Calculated properties

DFT-r2SCAN predicts that NbSb2Sn2Zr [P4mm] (same cell size and shape as ZrNbGe2Sb2) has a near-Fermi-level density of states (DOS, window half-width ≈ 0.2 eV) of 0.274 states/eV per atom.
PET-MAD-S 1.6 (machine-learned potential) predicts that Rh5Ti [Cmmm] has a compression modulus of 217 GPa.
DFT-r2SCAN predicts that MgNa2SSe3Sn [Cm] has a ⟨d⟩ from the Na site to its 4 NNs of 2.812 Å.
r²SCAN+rVV10 gives TaVMn [Imma] a volume of 14 Å³ per atom.